First-principles data

Within rev-vdW-DF2//r2SCAN+rVV10, a full inhibitor layer of methanethiol (bound by MeSH → CH3S* + ½ H2) on clean (110) surface of tungsten (1.48 nm² periodic slab, molecular surface concentration 8.1 nm⁻²) (remark: r2SCAN+rVV10 missed its lab check on layers' densities and losses; its electronic state is in doubt) is found to have an average ΔE of reaction per molecule of -1.88 eV and an adsorption reaction energy of the weakest-bound molecule in the layer (negative = exothermic) of -0.86 eV.

Within rev-vdW-DF2//r2SCAN+rVV10, a full inhibitor layer of (dimethylamino)dimethyl(3,3,3-trifluoropropyl)silane (bound by SiMe2(C2H4CF3)(NMe2) → SiC7H15NF3* + ½ H2) on clean (0001) surface of ruthenium (1.57 nm² periodic slab, molecular surface concentration 1.9 nm⁻²) (remark: r2SCAN+rVV10 missed its lab check on layers' densities and losses) is found to have an average ΔE of reaction per molecule of -1.11 eV and an adsorption reaction energy of the weakest-bound molecule in the layer (negative = exothermic) of -0.88 eV.

A full inhibitor layer of butanoic acid (bound by nPrCOOH → C4H7O* + O* + ½ H2) on clean (110) surface of molybdenum (1.54 nm² periodic slab, molecular surface concentration 3.9 nm⁻²) was studied in RPBE//r2SCAN+rVV10 (remark: r2SCAN+rVV10 missed its lab check on layers' densities and losses; the first product reacted further), where its average ΔE of reaction per molecule equals -1.70 eV and its adsorption reaction energy of the weakest-bound molecule in the layer (negative = exothermic) equals -0.64 eV.